Zr4ZnO2 [P21/m] by PBEsol => density of electronic states g(E) within roughly 0.4 eV on either side of the Fermi level 0.469 states/eV per atom
BiPt2Y2 [P4/mbm] by optB88-vdW (remark: doubtful) => density of electronic states g(E) within roughly 0.4 eV on either side of the Fermi level 0.427 states/eV per atom
CoGa5Ir6 [Immm], neutral Ga vacancy (site 3 of 3), cell size N_atoms = 24 by PBEsol => density of electronic states g(E) within roughly 0.4 eV on either side of the Fermi level 0.578 states/eV per atom, spin polarisation of the electronic states near the Fermi level -28.79 %, total magnetization of the cell 4.765 Bohr magnetons, largest single-site spin moment (m_max) 1.769 Bohr magnetons
N4TiVZr2 [R3m], Cr substitutional on vanadium, substituted fraction x = 1/4 by r2SCAN (remark: doubtful: the cells may be in different spin or electronic states, so their differences needn't come from the stated change) => density of electronic states g(E) within roughly 0.4 eV on either side of the Fermi level 0.403 states/eV per atom
YPtZnAl2 [I4mm] by TM => density of electronic states g(E) within roughly 0.4 eV on either side of the Fermi level 0.505 states/eV per atom
RuYZn2 [I4/mmm], Ga substitutional on Zn, substituted fraction x = 1/16 by r2SCAN => density of electronic states g(E) within roughly 0.4 eV on either side of the Fermi level 0.371 states/eV per atom
Hf5MoN6 [P-6m2], neutral Hf vacancy (site 3 of 3), 48-atom cell by r2SCAN => density of electronic states g(E) within roughly 0.4 eV on either side of the Fermi level 0.340 states/eV per atom
Ti6CuZn [P4/mmm], neutral Ti-on-Cu antisite, 32-atom cell by HISS => density of electronic states g(E) within roughly 0.4 eV on either side of the Fermi level 0.803 states/eV per atom
Sr2Zn4AlGe3 [P-4m2], neutral Zn vacancy (site 1 of 3), 30-atom cell by r2SCAN+SOC => density of electronic states g(E) within roughly 0.4 eV on either side of the Fermi level 0.266 states/eV per atom
CoGa4RuSc3 [P3] by r2SCAN => density of electronic states g(E) within roughly 0.4 eV on either side of the Fermi level 0.519 states/eV per atom
La2Pt8NiPd [P-6m2] by WC => density of electronic states g(E) within roughly 0.4 eV on either side of the Fermi level 0.733 states/eV per atom
Ag3AlAu12 [P4/mmm], Hg substitutional on Au (site 2 of 5), substituted fraction x = 1/24 by TM => density of electronic states g(E) within roughly 0.4 eV on either side of the Fermi level 0.295 states/eV per atom
NiPdTaTe3, 2D form by PBEsol (remark: doubtful) => density of electronic states g(E) within roughly 0.4 eV on either side of the Fermi level 0.457 states/eV per atom
SrScPt2In [I-4m2] by r2SCAN => density of electronic states g(E) within roughly 0.4 eV on either side of the Fermi level 0.612 states/eV per atom
MoP3TaW [P-6m2], vanadium substitutional on Mo, substituted fraction x = 1/6 by HSE06 => density of electronic states g(E) within roughly 0.4 eV on either side of the Fermi level 0.359 states/eV per atom
IrLi2Si3 [P63/mmc] by HSE06 => density of electronic states g(E) within roughly 0.4 eV on either side of the Fermi level 0.212 states/eV per atom
PdNb2Se6 [C2/m] by r2SCAN-L => density of electronic states g(E) within roughly 0.4 eV on either side of the Fermi level 0.203 states/eV per atom
silver gallium telluride (AgGaTe2) [R3m], neutral Te vacancy (next to 1 Ag and 3 Ga), cell size N_atoms = 28 by HSE06 => density of electronic states g(E) within roughly 0.4 eV on either side of the Fermi level 0.371 states/eV per atom
Fe4RhPd4 [I4/mmm] by r2SCAN => density of electronic states g(E) within roughly 0.4 eV on either side of the Fermi level 0.739 states/eV per atom, spin polarisation of the electronic states near the Fermi level -60.25 %, largest single-site spin moment (m_max) 3.323 Bohr magnetons
GaPd3Pt12 [P4/mmm], neutral Pt vacancy (site 3 of 5), cell size N_atoms = 32 by PBEsol => density of electronic states g(E) within roughly 0.4 eV on either side of the Fermi level 1.242 states/eV per atom
AgAuSr [Pnma] by HISS => density of electronic states g(E) within roughly 0.4 eV on either side of the Fermi level 0.289 states/eV per atom
Ir7Nb5 [Pmm2], Cu substitutional on Ir (site 5 of 5), substituted fraction x = 1/14 by PBEsol => density of electronic states g(E) within roughly 0.4 eV on either side of the Fermi level 0.814 states/eV per atom
body-centered cubic sodium, Cd at a substitutional site, substituted fraction x = 1/32 by LDA => density of electronic states g(E) within roughly 0.4 eV on either side of the Fermi level 0.478 states/eV per atom
SrMgAuAg [R3m], Hf substituting for Sr, 1 in 13 by HSE06 => density of electronic states g(E) within roughly 0.4 eV on either side of the Fermi level 0.409 states/eV per atom
fluorite-type platinum dialuminide [Fm-3m], Mn substitutional on Pt, substituted fraction x = 1/8 by HSE06 => density of electronic states g(E) within roughly 0.4 eV on either side of the Fermi level 0.370 states/eV per atom, spin polarisation of the electronic states near the Fermi level -9.62 %, total magnetization of the cell 3.568 Bohr magnetons, largest single-site spin moment (m_max) 3.949 Bohr magnetons
Y6Si2SbTe3 [P-1] by HSE06 => density of electronic states g(E) within roughly 0.4 eV on either side of the Fermi level 0.202 states/eV per atom
PtRh6Ru17 [C2] by r2SCAN+SOC => density of electronic states g(E) within roughly 0.4 eV on either side of the Fermi level 0.931 states/eV per atom
AgInPd5Sb [I4mm] by HSE06 => density of electronic states g(E) within roughly 0.4 eV on either side of the Fermi level 0.298 states/eV per atom
Al2NiTi [P4/mmm], neutral Ti-on-Ni antisite defect, cell size N_atoms = 32 by LDA => density of electronic states g(E) within roughly 0.4 eV on either side of the Fermi level 0.654 states/eV per atom
Zr4SnC2Se [P-6m2] by r2SCAN (remark: doubtful) => density of electronic states g(E) within roughly 0.4 eV on either side of the Fermi level 0.279 states/eV per atom
RhCoNiAl [I-4m2], neutral Ni-on-Al antisite, 32-atom cell by r2SCAN+rVV10 => density of electronic states g(E) within roughly 0.4 eV on either side of the Fermi level 0.774 states/eV per atom, spin polarisation of the electronic states near the Fermi level -59.78 %, largest single-site spin moment (m_max) 1.910 Bohr magnetons
Al5V [P6322] by HSE06 => density of electronic states g(E) within roughly 0.4 eV on either side of the Fermi level 0.355 states/eV per atom, spin polarisation of the electronic states near the Fermi level -47.36 %, largest single-site spin moment (m_max) 1.334 Bohr magnetons